Calculated properties

HSE06 (relaxed in HSE06) run on interstitial H in amorphous In-Sn oxide (In:Sn = 5:1), 155-atom sample no. 6 (remark: a learned potential made the glass; not checked against measurements; the RPA puts such levels lower in energy) finished: charge transition level ε(+1/-1) below the CBM using the lowest-energy site of each charge state (-1 state restricted to the hydride) = -1.50 eV, CTL (+1/-1) depth from the CBM, most stable site at each charge = -1.30 eV
hybrid DFT (HSE06) run on baddeleyite (zirconia), Ni_Zr (remark: less sure for a partly filled d or f shell; a charge may not be stable; the host's gap may be too narrow; this method missed its lab check) finished: E_CBM - E(−3/−2) = 0.11 eV
DFT (r2SCAN) run on interstitial H in amorphous SnO2, mean over samples (remark: a learned potential made the glass; not checked against measurements; the RPA puts such levels lower in energy; some of its traps are shallow in r2SCAN, and may ionise in a larger cell) finished: CTL (+1/-1) depth from the CBM, most stable site at each charge = -0.77 eV
DFT (r2SCAN) run on H_i defect in amorphous In-Ga-Sn-Zn oxide (In:Ga:Sn:Zn = 2:1:1:2), 145-atom sample no. 5 (remark: a learned potential made the glass; not checked against measurements; the RPA puts such levels lower in energy) finished: charge transition level ε(+1/-1) below the CBM using the lowest-energy site of each charge state (-1 state restricted to the hydride) = -1.21 eV, CTL (+1/-1) depth from the CBM, most stable site at each charge = -0.73 eV
HISS run on interstitial O in amorphous In-Ga-Zn oxide (In:Ga:Zn = 5:1:3), at a site where it rests at charge 0 as a peroxide ion, with O bonded to Zn at 1.97 Å, In at 2.35 Å, and O bonded to In at 2.11 Å, In at 2.16 Å (remark: a learned potential made the glass; not checked against measurements, and a related check on crystals missed; a single hole may be bound too weakly; one site in one model) finished: E_CBM - E(−2/−1) = 1.46 eV, E(−2/−1) - E_VBM = 1.48 eV
DFT (r2SCAN) run on O_i in a-In-Ga-Zn-O (In:Ga:Zn = 2:3:1), at a site where it rests at charge 0 as a peroxide ion, with O bonded to Ga at 1.97 Å, In at 2.33 Å, In at 2.57 Å, and O bonded to In at 2.28 Å, In at 2.43 Å (remark: a learned potential made the glass; not checked against measurements, and a related check on crystals missed; a single hole may be bound too weakly; one site in one model) finished: E_CBM - E(−1/0) = 0.78 eV, E_CBM - E(−2/−1) = 1.24 eV, acceptor ionization energy (−1/0) = 0.92 eV, E(−2/−1) - E_VBM = 0.46 eV
DFT (r2SCAN) run on O interstitial in amorphous InGaZnO4 (cooling rate 3 K/ps), at a site where it rests at charge 0 as a peroxide ion, with O bonded to Zn at 2.08 Å, Ga at 2.20 Å, Zn at 2.21 Å, and O bonded to Ga at 1.93 Å, In at 2.20 Å (remark: a learned potential made the glass; not checked against measurements, and a related check on crystals missed; the RPA puts such levels lower in energy; one site in one model; includes a lasting rearrangement of the glass) finished: E_CBM - E(−2/0) = 0.93 eV
HISS run on interstitial H in amorphous In-Sn-Zn oxide (In:Sn:Zn = 4:1:1), 150-atom sample no. 5 (remark: a learned potential made the glass; not checked against measurements) finished: charge transition level ε(+1/-1) below the CBM using the lowest-energy site of each charge state (-1 state restricted to the hydride) = -0.99 eV, CTL (+1/-1) depth from the CBM, most stable site at each charge = -0.67 eV
hybrid DFT (HSE06) run on vacant O site in amorphous Ga–Zn oxide (Ga:Zn = 1:5), 150-atom sample no. 7 (remark: a learned potential made the glass; not checked against measurements; the RPA puts such levels lower in energy) finished: CTL (+2/0) depth from the CBM, most stable site at each charge = -0.15 eV
DD-PBE0 run on O interstitial in an amorphous Ga-Zn mixed oxide (Ga:Zn = 1:1 by moles of metal), at a site where it rests at charge 0 as a peroxide ion, with O bonded to Ga at 1.92 Å, Ga at 1.93 Å, and O bonded to Zn at 2.04 Å, Zn at 2.13 Å (remark: a learned potential made the glass; not checked against measurements, and a related check on crystals missed; one site in one model; may include the glass's own relaxation; includes a lasting rearrangement of the glass) finished: E_CBM - E(−2/0) = 2.04 eV, E(−2/0) - E_VBM = 2.06 eV
hybrid DFT (HSE06) run on H_i in a-In-Ga-Sn-O (In:Ga:Sn = 1:1:1), mean over sites (remark: a learned potential made the glass; not checked against measurements; the RPA puts such levels lower in energy; some of its traps are shallow in r2SCAN, and may ionise in a larger cell) finished: E_CBM - E(−1/+1) = -0.66 eV, trap depth below E_C of the (+1/-1) level, after any downhill migration hop in each charge state = -0.67 eV
DFT (r2SCAN) run on F on O's site in amorphous In-Zn oxide (In:Zn = 5:1), at an O site originally bonded to In at 2.04 Å, In at 2.06 Å, In at 2.08 Å (remark: a learned potential made the glass; not checked against measurements; one site in one model; one of its charges may have a lower form; the ion has left its site, so it's more like an interstitial near a neutral vacancy; it settled at another place or with other bonds; in a larger cell the conduction band may take its electrons) finished: E_CBM - E(−1/+1) = -1.07 eV